Simulation summary

LAK predicts that BaPdSb2 [Cmcm] (r2SCAN structure, axes a < c < b) (remark: without dispersion, so weakly bound layers or chains may lie too far apart) has a G/A (ballistic) across (001) of 0.326 ×10¹⁵ S/m², a G/A (ballistic) across (100) of 0.264 ×10¹⁵ S/m², a G/A (ballistic) across (010) of 0.137 ×10¹⁵ S/m², a G/A (ballistic) across (110) of 0.259 ×10¹⁵ S/m², a G/A (ballistic) across (101) of 0.312 ×10¹⁵ S/m² and a G/A (ballistic) across (011) of 0.319 ×10¹⁵ S/m².
hybrid DFT (HSE06) gives hexagonal LuPdAl [P-62m] (r2SCAN-relaxed structure) a G/A (ballistic) across (0001) of 0.740 ×10¹⁵ S/m², a G/A (ballistic) across (10-10) of 0.438 ×10¹⁵ S/m², a G/A (ballistic) across (11-20) of 0.444 ×10¹⁵ S/m² and a G/A (ballistic) across (10-11) of 0.739 ×10¹⁵ S/m².